First-principles data

Crystal, Symmetry, System, Functional, Remark, Result, lab value
FeNiPtTa, No. 99, -, DFT (PBEsol), -, density of states within about 0.2 eV of the Fermi energy 0.957 states/eV per atom; average Fermi velocity 3.151 10⁵ m/s; spin polarization around the Fermi energy -46.97 %; largest local magnetic moment (spin contribution) 2.845 μB, -
C3Pt2Si3Sn2, No. 156, -1.2% biaxial strain in the (11-20) plane, r2SCAN meta-GGA, -, theoretical electronic band gap 0.00 eV, -
Ni3Pt, No. 12, +0.5% uniaxial strain along [001], MEAM (force field), -, strain energy 0.228 meV/atom; stress along the uniaxial loading direction (positive for tension) 1.216 GPa, -
GeO7SiY2, No. 8, "+3% uniaxial strain along [001], other dimensions held", HSE06@PBE, -, theoretical electronic band gap 6.20 eV, -
In3NiSn, No. 8, -, DFT-LDA, -, theoretical electronic band gap 0.00 eV, -
yttrium monoaluminate, No. 155, -, AM05, doubtful: it includes the strain energy of another functional's geometry, E_form -3.23 eV atom⁻¹, "YAlO3 (perovskite, Pnma): formation enthalpy = -1813.4 kJ/mol (298 K)"
CdTe2Zn, No. 166, -, PBEsol+D3(BJ), -, density of states within about 0.2 eV of the Fermi energy 0.485 states/eV per atom; average Fermi velocity 5.363 10⁵ m/s, -
Cu2Nb4O11, No. 12, -, DFT (PBEsol), doubtful, orientationally averaged effective hole mass (harmonic average) 2.905 m0, -
rhombohedral BaTiO3, R3m, +3% uniaxial strain along [0001], HSEsol, -, theoretical electronic band gap 3.85 eV, "unstrained BaTiO3 (perovskite, P4mm): band gap = 3.3 eV (approximate)"
BiTaSe4, C2/c, -, DFT (PBE), -, crystal density 5.960 g cm⁻³; average nearest-neighbour interatomic distance 2.566 Å; unit-cell parameter a 8.052 Å; cell length b 18.20 Å; unit-cell edge length c 6.613 Å; β (conventional cell) 125.7 deg, -
WMo, Cmme, +2% biaxial strain in the (010) plane, DFT (PBE), -, density of states within about 0.2 eV of the Fermi energy 0.578 states/eV per atom; average Fermi velocity 6.985 10⁵ m/s; strain energy 17.36 meV/atom; average in-plane stress (tensile positive) 8.463 GPa, -
NiSi8Ti3, No. 65, on the lattice of Co3NiSi8, revPBE, -, density of states within about 0.4 eV of the Fermi energy 0.492 states/eV per atom, -